We ran r2SCAN+rVV10 shifted to the HSE06 gap on monoclinic KUBr₆ in #9 and found that its RI at 589 nm (40° from the c axis) is 1.93, its index of refraction at 589 nm along a principal axis tilted 27° from a is 1.94 and its refractive index n_b at 589 nm is 1.95.
We ran r2SCAN+rVV10 shifted to the HSE06 gap on monoclinic NaAgRe₂O₈ in #12 and found that its n (λ = 589 nm, E nearly ⊥ ab) is 1.95, its refractive index n_b at 589 nm is 2.08 and its index of refraction at 589 nm along a principal axis tilted 3° from a is 2.13.
When monoclinic BaGdCl₅ in #15 is calculated with r2SCAN+rVV10 shifted to the HSE06 gap, the RI at 589 nm (43° from the c axis) is 1.83, the index of refraction at 589 nm along a principal axis tilted 46° from a is 1.86 and the refractive index n_b at 589 nm is 1.86.
When CeMoO4Br in Pc is calculated with r2SCAN+U shifted to the HSE06 gap, the refractive index at 589 nm for light polarized along c is 2.14, the refractive index n_b at 589 nm is 2.19 and the refractive index n_a at 589 nm is 2.20.